surface reaction CHC(O)O* + O* ⟶ CC(O)O* + OH* on the Rh(100) slab by rev-vdW-DF2 (remark: not checked against measurements) → reaction energy (each species adsorbed separately) 0.03 eV
H-terminated Ge(111) with one H per top-layer Ge atom, etch step (*Ge)GeCl3 + Cl(g) → *Ge• + GeCl4(g) (Cl• breaking the last Ge-Ge back bond), A = 1.25 nm² per surface cell by r²SCAN+rVV10 (remark: not checked against measurements; without the halogen atom's spin-orbit coupling) → reaction energy (from the separated reactants to the separated products, at the best site found) -1.04 eV
the reaction Hf(MeCp)* → Hf* + (MeCp)* on Hf/N-terminated HfN(100) by optB88-vdW//rev-vdW-DF2 (remark: this method puts whole depositions too far uphill) → reaction energy (each species adsorbed separately) 1.07 eV
the reaction H2O* → OH* + H* on Mo(321) precovered with 3.6 N(CH3)2 per nm², 1.11 nm² cell by RPBE//rev-vdW-DF2 (remark: not checked against measurements) → reaction energy (each species adsorbed separately) -1.63 eV
reaction Al(CH3CH(CH2)CH3)2(Me-amd)* → Al(CH3CH(CH2)CH3)(Me-amd)* + CH3CH(CH2)CH3* on Al/Cu-terminated θ-CuAl2(101), Me-amd: N,N'-dimethylacetamidinate by RPBE//rev-vdW-DF2 (remark: this method puts whole depositions too far uphill) → reaction energy (each species adsorbed separately) -0.55 eV
SiI3* dissociation to SiI2* and I* on Mo/Si-terminated t-MoSi2(110) by RPBE//rev-vdW-DF2 (remark: not checked against measurements) → reaction energy (each species adsorbed separately) -0.07 eV
clean Cu(111), reaction ZnEt* → Zn* + Et* (further dissociation; following ZnEt2 → ZnEt* + Et*; the grafted Zn is bonded to three Cu of the surface), lateral cell area of 0.88 nm² by RPBE//r²SCAN+rVV10 (remark: not checked against measurements; other bonds change too) → reaction energy 1.11 eV
the reaction ZrCp2Cl2* + Al(CH3)2* → ZrCp2Cl* + Al(CH3)2Cl* on Al-terminated D023-ZrAl3(110) by rev-vdW-DF2 (remark: this method puts whole depositions too far uphill) → reaction energy (each species adsorbed separately) -0.56 eV
surface step NiHCl* + H* ⟶ NiCl* + H2* on NiAl(100) terminated by Al by RPBE//rev-vdW-DF2 (remark: this method puts whole depositions too far uphill) → reaction energy (each species adsorbed separately) 0.99 eV
scission of surface-bound CH3OH into surface-bound CH3 and OH on Ir(100) by r²SCAN+rVV10//rev-vdW-DF2 (remark: not checked against measurements) → reaction energy (each species adsorbed separately) -0.88 eV
CH3Br(ads) → CH3(ads) + Br(ads) on C54-TiSi2(131) (Si/Ti termination, a < b < c) by RPBE//rev-vdW-DF2 (remark: not checked against measurements) → reaction energy (each species adsorbed separately) -1.59 eV
otherwise H-saturated Si(110), reaction C2H4(g) → C2H4* (addition to dangling bonds; one C atom bonds to each site) at two top atoms that face each other across a trough (bare Si and bare Si), lateral cell area of 1.25 nm² by RPBE//r²SCAN+rVV10 (remark: not checked against measurements) → reaction energy (from the separated reactants to the product) -2.23 eV